| Compound | Space group | Functional | Lowest zone-center optical phonon frequency (negative if imaginary) [cm^-1] |
|---|---|---|---|
| Sn3C6Si | R3m | r2SCAN meta-GGA | 45.22 |
| Al4Ir5RuMo2 | I4/mmm | DFT (PBEsol) | 103.1 |